First-principles data

Compound, Symmetry, Case, Functional, Remark, Result
4H-silicon carbide, P63mc, "substitutional La impurity at the C site, 4H polytype, hexagonal (h) C site, charge +2, 1 unpaired electron, La relaxed off the site, no free-carrier scattering, 1e20 defects/cm³, averaged over directions", PBEsol (partly with r²SCAN force constants) + T-matrix and Boltzmann transport, "the same calculation in r2SCAN missed its lab check on dopants that give free carriers; the defect's scattering is probably a little low; leaves out scattering by the defect's spin or reorientation; from a small supercell, whose images affect the defect strongly; sensitive to a small gap between the defect's levels", κph at room temperature for a 20 nm phonon-boundary scattering length 20.5 W m-1 K-1; κph at room temperature for a 100 nm phonon-boundary scattering length 37.4 W m-1 K-1; κph at room temperature for a 1000 nm phonon-boundary scattering length 53.4 W m-1 K-1
indium gallium zinc oxide (ZnInGaO4), R3m, "substitutional vanadium impurity at the In site, ordered model, charge +2, no free-carrier scattering, 1e20 defects/cm³", r²SCAN + T-matrix and Boltzmann transport, "this method missed its lab check on dopants that give free carriers; the defect's scattering is probably a little low; the change in the bonds probably reaches beyond the atoms calculated; the real, disordered material conducts heat much less well", lattice thermal conductivity along the c axis at room temperature 14.0 W m-1 K-1
zinc-blende boron phosphide, -, "substitutional W impurity at the B site, neutral, 1 unpaired electron", HSE06 (partly with r²SCAN force constants) + T-matrix and Boltzmann transport, "the same calculation in r2SCAN missed its lab check; leaves out scattering by the defect's spin or reorientation; rough, as its electronic state depends on the k-points; the force constants are rough", "κph (T = 300 K, n_def = 1 × 10¹⁷ cm⁻³) 526 W m-1 K-1; kL (300 K, defect conc. 1e18 cm⁻³) 476 W m-1 K-1; lattice thermal conductivity at room temperature for a defect concentration of 1 × 10¹⁹ cm⁻³ 313 W m-1 K-1; lattice heat conductivity for 1 × 10²⁰ defects per cubic centimetre at room temperature 112 W m-1 K-1"
zinc-blende GeSi, F-43m, "Co on Ge's site, ordered model, neutral, 1 unpaired electron, 1e20 defects/cm³", r²SCAN + T-matrix and Boltzmann transport, "this method missed its lab check; leaves out scattering by the defect's spin or reorientation; rough, as its electronic state depends on the k-points; the real, disordered material conducts heat much less well", phonon thermal conductivity at room temperature with the defect's mass mismatch but unchanged force constants 121 W m-1 K-1; lattice thermal conductivity κL at room temperature including only the force-constant perturbation of the defect 32.4 W m-1 K-1
zinc-blende AlAs, F-43m, "Ni on Al's site, neutral, 3 unpaired electrons, 1e20 defects/cm³", HSE06 (partly with r²SCAN force constants) + T-matrix and Boltzmann transport, the same calculation in r2SCAN missed its lab check; leaves out scattering by the defect's spin or reorientation, κph at room temperature for a 20 nm phonon-boundary scattering length 7.36 W m-1 K-1; κph at room temperature for a 100 nm phonon-boundary scattering length 16.0 W m-1 K-1; κph at room temperature for a 1000 nm phonon-boundary scattering length 31.1 W m-1 K-1
α-Al2O3, R-3c, "interstitial Fe, charge +3, 1 unpaired electron, no free-carrier scattering, 1e20 defects/cm³, averaged over directions", HSE06 (partly with r²SCAN force constants) + T-matrix and Boltzmann transport, the same calculation in r2SCAN missed its lab check on dopants that give free carriers; the defect's scattering is probably a little low; leaves out scattering by the defect's spin or reorientation, κph at room temperature for a 20 nm phonon-boundary scattering length 9.73 W m-1 K-1; κph at room temperature for a 100 nm phonon-boundary scattering length 15.0 W m-1 K-1; κph at room temperature for a 1000 nm phonon-boundary scattering length 22.2 W m-1 K-1
cubic indium oxide, -, "C interstitial, charge +4, no free-carrier scattering", PBEsol (partly with r²SCAN force constants) + T-matrix and Boltzmann transport, the same calculation in r2SCAN missed its lab check on dopants that give free carriers; the defect's scattering is probably a little low, "κph (T = 300 K, n_def = 1 × 10¹⁷ cm⁻³) 12.8 W m-1 K-1; kL (300 K, defect conc. 1e18 cm⁻³) 12.7 W m-1 K-1; lattice thermal conductivity at room temperature for a defect concentration of 1 × 10¹⁹ cm⁻³ 11.8 W m-1 K-1; lattice heat conductivity for 1 × 10²⁰ defects per cubic centimetre at room temperature 8.08 W m-1 K-1"
beta-Ga2O3, C2/m, "Ce on Ga's site, octahedral Ga site, charge +1, no free-carrier scattering, 1e20 defects/cm³, averaged over directions", PBEsol (partly with r²SCAN force constants) + T-matrix and Boltzmann transport, the same calculation in r2SCAN missed its lab check on dopants that give free carriers; the defect's scattering is probably a little low, κph at room temperature for a 20 nm phonon-boundary scattering length 4.85 W m-1 K-1; κph at room temperature for a 100 nm phonon-boundary scattering length 7.05 W m-1 K-1; κph at room temperature for a 1000 nm phonon-boundary scattering length 9.84 W m-1 K-1
aluminum nitride (AlN), -, "substitutional Fe impurity at the Al site, charge +2, 3 unpaired electrons, no free-carrier scattering, 1e20 defects/cm³, averaged over directions", r²SCAN + T-matrix and Boltzmann transport, "this method missed its lab check on dopants that give free carriers; the defect's scattering is probably a little low; leaves out scattering by the defect's spin or reorientation; rough, as its electronic state depends on the k-points; the force constants are rough", κph at room temperature for a 20 nm phonon-boundary scattering length 25.8 W m-1 K-1; κph at room temperature for a 100 nm phonon-boundary scattering length 48.2 W m-1 K-1; κph at room temperature for a 1000 nm phonon-boundary scattering length 74.9 W m-1 K-1
α-beryllium oxide, -, "substitutional Ga impurity at the Be site, charge -1, no free-carrier scattering, averaged over directions", PBEsol (partly with r²SCAN force constants) + T-matrix and Boltzmann transport, the same calculation in r2SCAN missed its lab check on dopants that give free carriers; the defect's scattering is probably a little low, "κph (T = 300 K, n_def = 1 × 10¹⁷ cm⁻³) 370 W m-1 K-1; kL (300 K, defect conc. 1e18 cm⁻³) 359 W m-1 K-1; lattice thermal conductivity at room temperature for a defect concentration of 1 × 10¹⁹ cm⁻³ 288 W m-1 K-1; lattice heat conductivity for 1 × 10²⁰ defects per cubic centimetre at room temperature 115 W m-1 K-1; phononic thermal conductivity at room temperature with 1 × 10²¹ defects per cubic centimetre 27.4 W m-1 K-1"